Computed values

Calculations on the protonolysis reaction SiI2(CH3)2(g) + HI(g) → SiI3CH3(g) + CH4(g) with CCSD(T)//ωB97X-D3(BJ) (remark: the same calculation in ωB97M-V missed its lab check on activation energies; its basis overbinds saddles with such heavy atoms, so the barrier is probably too low) yield a singlet TS enthalpy relative to isolated reactants (T = 298 K) of 192.2 kJ/mol.
Calculations on the gas-phase ligand exchange Ta((CH3)3CN)(N(CH3)2)3 + SiH(CH3)3 → TaH((CH3)3CN)(N(CH3)2)2 + Si(CH3)3(N(CH3)2) with r2SCAN-D4//ωB97X-D3(BJ) (remark: not checked against measurements) yield a singlet TS enthalpy relative to isolated reactants (T = 298 K) of 46.3 kJ/mol.